Q: What does r²SCAN+rVV10 give for wurtzite AlN with B on 16.7% of the cation sites and Lu on 16.7% of the cation sites (stress-free, one quasi-random Al32B8Lu8N48 cell)?
A: The effective number of nearest neighbors of Al is 3.9, the mean interatomic distance from Al to its bonded neighbors is 1.899 Å, the effective number of nearest neighbors of B is 3.3, the mean interatomic distance from B to its bonded neighbors is 1.553 Å, the effective number of nearest neighbors of Lu is 4.1 and the mean interatomic distance from Lu to its bonded neighbors is 2.151 Å.

Q: What does r²SCAN give for hafnium-site aluminum complexed with hafnium-site aluminum (AlHf–AlHf) in m-hafnium dioxide (charge -2, atom: Al with 6 O at 1.87 to 2.21 Å, part of the defect)?
A: The net Bader charge on Al in the ground state is 2.52 e.

Q: What does r²SCAN+rVV10 give for a shorted capacitor of polar (Pca21) HfO2 (001) between Ni-ended NiSi2(001) electrodes (8 cation planes thick, fluorite-type NiSi2 strained to fit the film, abrupt single-domain model, polarization counted from cubic fluorite) (remark: the same calculation in HSE06 missed its lab check; the electrode is strained by up to 6.7%)?
A: The E_C − E_F at the interface that the polarisation points away from is 2.88 eV, the Schottky barrier for electrons Φ_Bn (P toward the contact) is 2.99 eV, the hole SBH at the interface on the tail side of the polarization vector is 2.10 eV and the hole SBH at the interface on the head side of the polarization vector is 1.99 eV.

Task: estimate the r²SCAN result for an O atom (bonded to 2 In, 1 Ga and 1 Zn; 3.52 Å from the defect) at an O vacancy (charge 0; the missing O was bonded to 1 In, 1 Ga and 1 Zn; nearest metals In at 1.4 Å, Zn at 1.9 Å, Zn at 2.7 Å, Ga at 3.1 Å and In at 3.4 Å) in amorphous InGaZnO_x (In/Ga/Zn molar ratio 4/2/3) (remark: not checked against measurements; a learned potential made the glass; with the core hole its sign may differ).
Answer: initial-state ΔBE(O 1s) vs. the O mean in the defect-free film 0.15 eV and initial-state contribution to the O 1s binding energy shift, referenced to the same atom with no defect present 0.01 eV

Q: What does transition-state theory on rev-vdW-DF2//r²SCAN+rVV10 give for tetrakis(tert-butoxo)hafnium adsorbed on a full inhibitor layer of ethanol (bound by EtOH → C2H5O* + ½ H2; 6.7 per nm²), less one molecule per cell, on clean (110) facet of W (1.48 nm² cell, gas at 10 Pa) (remark: not checked against measurements; the reference layer relaxed to a lower form; with estimated vibrations)?
A: The base-10 logarithm of the equilibrium fractional coverage of the intact adsorbate at 250 °C, without reactions is -10.3.

Q: What does ωB97M-V//ωB97X-D3(BJ) give for the gas-phase dissociative electron attachment e⁻ + MgCl(NH2) → Mg(NH2) + Cl⁻ (remark: not checked against measurements)?
A: The 0 K thermochemical limit for the reaction is 1.35 eV.

Q: What does r²SCAN-D4/SMD//B3LYP-D4 give for the aqueous cleavage of the Si-N bond of Si(OH)3-NH2 (a cluster model of silicon nitride) by water (3 further explicit waters, in pure water, associative path) (remark: this method missed its lab check)?
A: The complexation free energy at 25 °C (reactant complex minus separated reactants) is 1.8 kJ mol⁻¹, the ΔG_TS1 vs. isolated reactants (Si–O bond making plus 2 H transfers, T = 25 °C) is 35.9 kJ mol⁻¹, the G_rel of the intermediate (adduct, 25 °C, separated reactants as reference) is -15.4 kJ mol⁻¹, the G_rel(TS2) at 25 °C (Si–N bond rupture, isolated reactants = 0) is 0.5 kJ mol⁻¹ and the ΔG(separated reactants → product complex) at 25 °C is -51.3 kJ mol⁻¹.

Task: estimate the r²SCAN+rVV10 result for the band of the Si-O stretch of OH bonded to Si (2 modes per cell) at the reacting site before the step O-H* + HfCl4 → O-HfCl3* + HCl on Si(100)-(2×1), with one OH and one H on each dimer, and every OH on the same side of the row (1.2 nm² cell).
Answer: bond length averaged over the stretching bonds 1.667 Å and longitudinal Cartesian force constant between the bonded atoms 23.4 eV/Å²

Task: estimate the a collision-limit estimate on ωB97M(2)//PBE0-D3(BJ) result for the gas-phase reaction Bi(NHtBu)3 → Bi(NHtBu)2 + NHtBu (remark: not checked against measurements).
Answer: log10 of the upper limit to the high-pressure-limit rate constant (s⁻¹) at 200 °C -4.5, log10 of the upper limit to the high-pressure-limit rate constant (s⁻¹) at 300 °C 0.0 and log10 of the upper limit to the high-pressure-limit rate constant (s⁻¹) at 400 °C 3.1

Q: What does HSE06 on r²SCAN geometries give for an O atom (neighbours Zn at 1.95 Å (which has 4 O), Zn at 1.97 Å (4 O), Zn at 1.98 Å (4 O), Zn at 2.00 Å (5 O); 2.35 Å from the defect) at interstitial H (charge 0; as H on metal; nearest metals Zn at 1.7 Å, Zn at 1.8 Å, Zn at 2.8 Å, Zn at 2.9 Å and In at 2.9 Å) in amorphous In-Zn oxide (In:Zn = 1:3) (remark: a learned potential made the glass; the structure isn't a minimum in HSE06; this form is never the stable one in HSE06)?
A: The s-orbital spin population in the atom's PAW sphere is 0.005 electrons and the p-electron spin moment of the atom within its PAW sphere is 0.143 electrons.

Task: estimate the transition-state theory on rev-vdW-DF2//r²SCAN+rVV10 result for the reaction O-SiH3* + N2O → O-SiH2(OH)* + N2 (oxidant's insertion; following O-H* + SiH3(NiPr2) → O-SiH3* + HNiPr2; the grafted Si is bonded to one O of the surface) on α-cristobalite SiO2(101) with 4.9 single silanols per nm² (1.63 nm² cell) (remark: not checked against measurements).
Answer: log10 of the surface reaction rate constant in s⁻¹, starting from the adsorbed state, at 300 °C -3.3 and log10 of the surface reaction rate constant in s⁻¹, starting from the adsorbed state, at 400 °C -1.0

Q: What does ωB97M-V//ωB97X-D3(BJ) give for the gas-phase dissociation PH2(NMe2) → PH(NMe2) + H (remark: not checked against measurements)?
A: The 0 K bond dissociation energy is 3.14 eV.

Q: What does detailed balance with unit sticking on rev-vdW-DF2 give for Al(Me-amd)I2 adsorbed on Al-terminated θ-CuAl2(001) (Me-amd: N,N'-dimethylacetamidinate) (remark: this method missed its lab check on binding energies)?
A: The log10 of the desorption rate constant in s⁻¹ at 200 °C is -0.1, the log10 of the desorption rate constant in s⁻¹ at 300 °C is 3.7 and the log10 of the desorption rate constant in s⁻¹ at 400 °C is 6.4.

Task: estimate the r²SCAN-D4//ωB97X-D3(BJ) result for MnBr⁻ formation by electron attachment to gas-phase MnBr2 with loss of a neutral bromine atom (remark: not checked against measurements).
Answer: 0 K thermochemical limit for the reaction 2.77 eV

Task: estimate the r²SCAN ΔSCF on r²SCAN+rVV10 geometries result for a surface Mo atom (bonded to O and 10 Mo, and to O and C of the adsorbate; 1.1 Å below the adsorbate-free surface's top heavy atom) beside intact adsorbed MeCHO on Mo(110), with half a layer of O in threefold hollows (2×1) (coverage 0.89 per nm²).
Answer: Mo 3d5/2 core-level binding energy (CLBE, Fermi-level reference, aligned to one measured peak) 228.32 eV, binding energy offset of the molybdenum 3d5/2 photoemission peak from the substrate's own peak 0.42 eV, initial-state contribution to the Mo 3d5/2 core-level shift relative to the substrate peak 0.50 eV and relaxation contribution to the Mo 3d5/2 chemical shift with respect to the substrate peak -0.08 eV

Task: estimate the HSE result for the ruthenium interstitial (Ru_i) in GeSi3 (space group #115) (an ordered alloy) (remark: a lower state may be missing; less sure for a partly filled d or f shell; this method missed its lab check).
Answer: donor level (0/+1) above E_v 0.14 eV and donor ionization energy (0/+1) 0.79 eV

Task: estimate the ωB97M-V/SMD//B3LYP-D4 result for transition state 2 for aqueous-phase rupture of the Ge–Sn bond by H₂O in a GeH2(OH)-SnH3 cluster representing GeSn (3 further explicit waters, in pure water, direct path with no adduct; at this point: H transfer).
Answer: IAO charge on the central Ge atom 1.17 e and net atomic charge of the leaving Sn from IAO population analysis 0.13 e

Task: estimate the HSE06-D3(BJ) on r²SCAN+rVV10 geometries result for a bilayer of GaSe-type In2SSe (Se-In-In-S from the bottom) on InSe in AbbA CaaC stacking (sites lettered from the bottom, anions in capitals, strained to a common lattice) (remark: not checked against measurements; sensitive to the layer spacing, which this method didn't relax).
Answer: E − E(AbbA BccB) -0.39 meV per unit cell

Q: What does HSE give for interstitial B in 4H-SiC (space group P63mc) (net spin 1 μB at charge +2 and 0 μB at charge +1) (remark: such values missed their lab check)?
A: The free-to-bound emission linewidth at 0 K (electron capture in charge state +2) is 0.37 eV and the spectral width of the emission at T = 0 K (h⁺ capture, initial q = +1) is 0.51 eV.

Q: What does CCSD(T)//PBE0-D3(BJ) give for the gas-phase reaction Zr(MeCp)Et3 → Zr(MeCp)Et2 + Et (remark: not checked against measurements)?
A: The BDE_298 is 264.1 kJ mol⁻¹.

Q: What does PBEsol ΔSCF on HSE06 geometries give for a Hf atom (bonded to 6 O at 1.97 to 2.49 Å; 3.8 Å from the defect's centre; 0.5 Å into the amorphous HfO2 from the interface) at an O vacancy (charge 0; 4.1 Å into the amorphous HfO2 from the interface) in a stack of amorphous HfO2 on amorphous Al2O3 (remark: atoms' shifts narrowly missed their lab check; one small model of the interface; the frozen core made Hf's shifts 21% too large in test molecules)?
A: The Hf 4f XPS peak shift toward higher binding energy from the average position inside the amorphous HfO2 before the defect is introduced is -0.43 eV, the ΔE_init(Hf 4f) relative to the mean binding energy inside defect-free a-HfO2 is 0.00 eV and the final-state shift ΔE_FS(Hf 4f) vs. the mean line inside a-HfO2 without the defect is -0.43 eV.

Task: estimate the optB88-vdW//rev-vdW-DF2 result for scission of surface-bound CH2N(CH2)CH2C(CH2)O into surface-bound CH2C(CH2)O and CH2NCH2 on Cu(111) (remark: the same calculation in rev-vdW-DF2 missed its lab check).
Answer: E_TS − E_IS, with the adsorbed reactant as initial state 0.97 eV

Q: What does ωB97M-V//PBE0-D3(BJ) give for the gas-phase reaction SiCl4(SMe2) → SiCl4 + Me2S (remark: not checked against measurements; a ligand is only loosely held)?
A: The BDE_298 is 11.6 kJ mol⁻¹, the Gibbs energy change on reaction at 298 K and 1 bar is -25 kJ mol⁻¹, the Gibbs energy change on reaction at 500 K and 1 bar is -55 kJ mol⁻¹ and the Gibbs energy change on reaction at 700 K and 1 bar is -85 kJ mol⁻¹.

Task: estimate the r²SCAN+rVV10 result for Pca2₁ Hf0.5Zr0.5O2 with 12.5% In on cation sites, compensated by vacancies on 3.12% of O sites (stress-free, one quasi-random Hf14Zr14In4O62 cell, single domain, axis 1 the long one and 3 along the polarization as counted from fluorite) (remark: not checked against measurements).
Answer: C44 69 GPa, C55 56 GPa and C66 93 GPa